Computed values

gaseous GaMe2(OMe)⁺, doublet, cation of: methoxodimethylgallium / ωB97X-D3(BJ) / center-to-ligand Ga-C separation: 1.923 Å / d(Ga–O): 2.044 Å / carbon–gallium–carbon angle: 156 degrees / ∠C–Ga–O: 102 degrees
gaseous GaMe2(O2CH), name: (formato)dimethylgallium / ωB97X-D3(BJ) / center-to-ligand Ga-C separation: 1.952 Å / center-to-ligand Ga-O separation: 2.055 Å / carbon–gallium–carbon angle: 134 degrees / ∠C–Ga–O: 109 degrees / oxygen–gallium–oxygen angle: 64 degrees
the gas-phase ligand exchange Ga(CH3)3 + SiH3N(CH3)2 → Ga(N(CH3)2)(CH3)2 + SiH3CH3 / ωB97X-D3(BJ) / first reactant's reacting Ga–C bond length: 1.97 Å / Mayer bond order of the reacting Ga-C bond in the first reactant: 1.03 / net charge on the Ga atom in reactant 1 by Hirshfeld partitioning: 0.52 e / R_Si–N (reacting bond in reactant 2): 1.72 Å / second-reactant Mayer bond order for the Si–N bond that undergoes reaction: 1.11 / Hirshfeld (stockholder) charge of silicon in the second reactant: 0.34 e
gaseous GaMe2(NC4H8)⁻, doublet, anion of: dimethyl(pyrrolidino)gallium / ωB97X-D3(BJ) (remark: the ion is at best metastable) / center-to-ligand Ga-C separation: 2.026 Å / d(Ga–N): 1.932 Å / carbon–gallium–carbon angle: 114 degrees / ∠C–Ga–N: 107 degrees
gaseous [GaMe2(OtBu)]2 / PBE0-D3(BJ) / central-atom-to-ligand Ga-C distance: 1.961 Å / central-atom-to-ligand Ga-O distance: 1.954 Å / intrinsic atomic orbital (IAO) charge of the central Ga atom: 0.95 e / Bader partial charge on the Ga centre: 1.56 e / interatomic distance between the two central atoms: 3.013 Å
gaseous GaMe(OSiH3)⁺, singlet, cation of: methyl(siloxo)gallium / ωB97X-D3(BJ) / d(Ga–C): 1.902 Å / d(Ga–O): 1.670 Å / ∠C–Ga–O: 180 degrees
gaseous GaMeBr, name: bromo(methyl)gallium / ωB97X-D3(BJ) / d(Ga–C): 1.994 Å / d(Ga–Br): 2.320 Å / ∠Br–Ga–C: 115 degrees
gaseous GaMe2(NC4H8), NC4H8: pyrrolidino / PBE0-D3(BJ) / central-atom-to-ligand Ga-C distance: 1.955 Å / central-atom-to-ligand Ga-N distance: 1.820 Å / intrinsic atomic orbital (IAO) charge of the central Ga atom: 0.90 e / Bader partial charge on the Ga centre: 1.40 e
gaseous GaMe2(OiPr) / PBE0-D3(BJ) / central-atom-to-ligand Ga-C distance: 1.953 Å / central-atom-to-ligand Ga-O distance: 1.792 Å / intrinsic atomic orbital (IAO) charge of the central Ga atom: 1.03 e / Bader partial charge on the Ga centre: 1.47 e
Ga(C2H5)3 + Si2H6 → Ga(C2H5)2(SiH3) + SiH3CH2CH3 silylation transition state in the gas phase, on the singlet potential energy surface / ωB97X-D3(BJ) / Ga-C distance (breaking bond): 2.16 Å / MBO(Ga–C) for the breaking bond: 0.56 / scissile Si–Si bond length: 2.69 Å / MBO of the breaking Si–Si bond: 0.48 / r(Ga–Si) for the bond being formed: 2.53 Å / Mayer's bond order for the nascent gallium-silicon bond: 0.51
ligand-transfer intermediate in the gas-phase reaction Ga(CH3)3 + AlCl3 → Ga(CH3)2Cl + Al(CH3)Cl2, spin singlet, original and newly formed bonds coexisting / ωB97X-D3(BJ) / distance between the Ga and C atoms whose bond is broken in the reaction: 2.24 Å / Mayer bond index of the Ga-C bond that the reaction cleaves: 0.45 / distance between the Al and Cl atoms whose bond is broken in the reaction: 2.22 Å / Mayer bond index of the Al-Cl bond that the reaction cleaves: 0.79 / Ga-Cl bond distance (bond that forms during the reaction): 2.41 Å / Mayer bond order of the Ga–Cl bond formed in the reaction: 0.44
pre-reactive complex for gas-phase ligand exchange between Ga(CH3)3 and AlI3 to form Ga(CH3)2I and Al(CH3)I2, singlet state / ωB97X-D3(BJ) / distance between the Ga and C atoms whose bond is broken in the reaction: 2.03 Å / Mayer bond index of the Ga-C bond that the reaction cleaves: 0.83 / distance between the Al and I atoms whose bond is broken in the reaction: 2.47 Å / Mayer bond index of the Al-I bond that the reaction cleaves: 1.16 / Ga-I bond distance (bond that forms during the reaction): 5.34 Å / Mayer bond order of the Ga–I bond formed in the reaction: 0.00
gaseous GaMe(NMe2)⁻, singlet, anion of: (dimethylamido)(methyl)gallium / ωB97X-D3(BJ) / center-to-ligand Ga-C separation: 2.095 Å / d(Ga–N): 1.954 Å / ∠C–Ga–N: 98 degrees
gaseous Ga(iBu)Cl2 / PBE0-D3(BJ) / central-atom-to-ligand Ga-C distance: 1.948 Å / central-atom-to-ligand Ga-Cl distance: 2.136 Å / intrinsic atomic orbital (IAO) charge of the central Ga atom: 0.82 e / Bader partial charge on the Ga centre: 1.46 e
the reactant complex of the gas-phase ligand exchange Ga(CH3)3 + AlH(CH3)2 → GaH(CH3)2 + Al(CH3)3, singlet / ωB97X-D3(BJ) / distance between the Ga and C atoms whose bond is broken in the reaction: 2.19 Å / Mayer bond index of the Ga-C bond that the reaction cleaves: 0.52 / distance between the Al and H atoms whose bond is broken in the reaction: 1.59 Å / Mayer bond index of the Al-H bond that the reaction cleaves: 0.98 / Ga-H bond distance (bond that forms during the reaction): 3.40 Å / Mayer bond order of the Ga–H bond formed in the reaction: 0.00
gaseous GaMe2(OtBu)⁺, doublet, cation of: (tert-butoxo)dimethylgallium / ωB97X-D3(BJ) / center-to-ligand Ga-C separation: 1.928 Å / d(Ga–O): 1.995 Å / carbon–gallium–carbon angle: 150 degrees / smallest angle between Ga–C and Ga–O bonds at the same Ga atom: 104 degrees / maximum bond angle θ(C-Ga-O): 106 degrees
gaseous GaEtCl2, name: dichloro(ethyl)gallium / ωB97X-D3(BJ) / center-to-ligand Ga-C separation: 1.949 Å / center-to-ligand Ga-Cl separation: 2.136 Å / smallest angle between Ga–C and Ga–Cl bonds at the same Ga atom: 122 degrees / maximum bond angle θ(C-Ga-Cl): 124 degrees / chlorine–gallium–chlorine angle: 114 degrees
gaseous GaMe2(NHtBu)⁺, doublet, cation of: (tert-butylamido)dimethylgallium / ωB97X-D3(BJ) / center-to-ligand Ga-C separation: 1.934 Å / d(Ga–N): 2.022 Å / carbon–gallium–carbon angle: 144 degrees / ∠C–Ga–N: 108 degrees
the transition state of the gas-phase protolysis Ga(C2H5)3 + CH3OH → Ga(C2H5)2(CH3O) + C2H6, singlet path / ωB97X-D3(BJ) / Ga-C distance (breaking bond): 2.21 Å / MBO(Ga–C) for the breaking bond: 0.57 / H-O distance (breaking bond): 1.21 Å / MBO(H–O) for the breaking bond: 0.46 / r(Ga–O) for the bond being formed: 2.01 Å / Mayer's bond order for the nascent gallium-oxygen bond: 0.48
gaseous Ga(CH2Ph)Cl2, name: (benzyl)dichlorogallium / ωB97X-D3(BJ) / center-to-ligand Ga-C separation: 1.950 Å / center-to-ligand Ga-Cl separation: 2.132 Å / smallest angle between Ga–C and Ga–Cl bonds at the same Ga atom: 122 degrees / maximum bond angle θ(C-Ga-Cl): 123 degrees / chlorine–gallium–chlorine angle: 115 degrees
gaseous GaMe(OMe)⁻, singlet, anion of: methoxo(methyl)gallium / ωB97X-D3(BJ) / center-to-ligand Ga-C separation: 2.080 Å / d(Ga–O): 1.918 Å / ∠C–Ga–O: 94 degrees
gaseous GaMe2(NiPr2)⁺, doublet, cation of: (diisopropylamido)dimethylgallium / ωB97X-D3(BJ) / center-to-ligand Ga-C separation: 1.938 Å / d(Ga–N): 2.005 Å / carbon–gallium–carbon angle: 140 degrees / ∠C–Ga–N: 110 degrees
gas-phase Ga(CH3)3 + AlCl3 ligand-exchange product complex before dissociation into Ga(CH3)2Cl and Al(CH3)Cl2, singlet state / ωB97X-D3(BJ) / distance between the Ga and C atoms whose bond is broken in the reaction: 4.41 Å / Mayer bond index of the Ga-C bond that the reaction cleaves: 0.00 / distance between the Al and Cl atoms whose bond is broken in the reaction: 2.25 Å / Mayer bond index of the Al-Cl bond that the reaction cleaves: 0.73 / Ga-Cl bond distance (bond that forms during the reaction): 2.40 Å / Mayer bond order of the Ga–Cl bond formed in the reaction: 0.47
first-order saddle point on the gas-phase protolysis pathway from Ga(CH3)3 + HCl to Ga(CH3)2Cl + CH4, on the singlet potential energy surface / ωB97X-D3(BJ) / Ga-C distance (breaking bond): 2.10 Å / MBO(Ga–C) for the breaking bond: 0.71 / H-Cl distance (breaking bond): 1.46 Å / MBO(H–Cl) for the breaking bond: 0.60 / r(Ga–Cl) for the bond being formed: 2.58 Å / Mayer's bond order for the nascent gallium-chlorine bond: 0.36